Computed values

m-HfO2, substitutional Tc impurity at the Hf site, net spin 0 μB at charge +3 and 1 μB at charge +2 / r²SCAN (remark: such energies were too low in their lab check) / vertical PL energy, conduction band electron captured by the defect at q = +3: 3.79 eV
α-quartz SiO2, Au_i defect, net magnetization 0 μB (q = +1), 1 μB (q = 0) / HSE06 (remark: one charge is never the lowest (negative U); such energies were too low in their lab check) / vertical PL energy, conduction band electron captured by the defect at q = +1: 0.70 eV / E_abs for electron photoemission to the conduction band from q = 0 (vertical): 4.40 eV / Eem^vert (h⁺ capture, initial q = 0): 3.42 eV / vertical excitation energy from the VBM to the defect level, initial charge state +1: 7.12 eV